Computed values

rev-vdW-DF2 on r²SCAN+rVV10 geometries run on one Mo atom on free-standing monolayer InSe with one Se vacancy in the upper face (remark: not checked against measurements; a trap on the path costs more to leave; from below, a trap on the path costs more to leave; the highest hop lies on one face, not in the crossing; leaving the opening costs more) finished: energy barrier for penetration through the sheet from above, measured from the landing site = 1.08 eV, ΔE‡ for upward passage through the sheet, relative to the landing site on the lower face = 0.08 eV
transition-state theory on optB88-vdW//r²SCAN+rVV10 run on clean Ru(0001), reaction Hf(MeCp)2Me(OMe) → C14H19HfO* + H* (by C-H scission; Hf(MeCp)2Me(OMe) = methoxo(methyl)bis(methylcyclopentadienyl)hafnium) at a full inhibitor layer of bis(dimethylamino)dimethylsilane (bound by SiMe2(NMe2)2 → SiC6H17N2* + ½ H2; 1.9 per nm²), less one molecule per cell,, in-plane cell area 1.57 nm², pressure of the gas 10 Pa (remark: not checked against measurements; assumes that the H is carried off; with estimated vibrations) finished: log10(net TOF / s⁻¹) at 150 °C, without competing reactions = 4.1, log10(net TOF / s⁻¹) at 250 °C, without competing reactions = 3.9, log10(net TOF / s⁻¹) at 350 °C, without competing reactions = 3.0
DFT (r2SCAN) run on InGaZnO4 in the amorphous phase, O atom (bonded to 2 In and 2 Zn; 3.78 Å from the defect) at interstitial H (charge -1; as H on metal; nearest metals Ga at 1.6 Å, Zn at 1.8 Å, Zn at 2.9 Å, Zn at 3.2 Å and Zn at 3.3 Å) (remark: such values missed their lab check; a learned potential made the glass; the structure isn't a minimum in HSE06; usually not the lowest form at this charge; the sign means little, as η is near 1) finished: nuclear quadrupole coupling constant C_Q of ¹⁷O = -1.89 MHz, quadrupolar asymmetry = 0.99
rev-vdW-DF2//r²SCAN+rVV10 run on hydrogen adatom on the bare monoclinic WO3 (001) facet, surface coverage 0.92 /nm² (remark: not checked against measurements; the gap nearly closes, so it's sensitive to the cell and method) finished: electronic adsorption energy ΔE_ads, exothermic negative = -2.85 eV, adsorption energy referenced to half a gas-phase H2 molecule = -0.42 eV